1. InCrGaF6 (C2): GGA-PBEsol G_Hill 11.31 GPa, VRH Young's modulus 30.21 GPa, maximum local spin moment 3.226 Bohr magnetons, Poisson's ratio (Voigt–Reuss–Hill average) 0.336, longitudinal wave speed c_L in a polycrystal 3.414 km s⁻¹, v_t (polycrystal) 1.696 km s⁻¹
2. Hf4CrCN4 (I4mm): GGA-PBEsol magnetic moment per atom 0.28 Bohr magnetons per atom